Calculated properties

[DFT-PBEsol] rutile TiO2 (P42/mnm), -3% biaxial strain in the (110) plane: ΔE vs. the undeformed cell = 39.06 meV per atom, direction-averaged in-plane stress σ_ip (positive for tension) = -21.50 GPa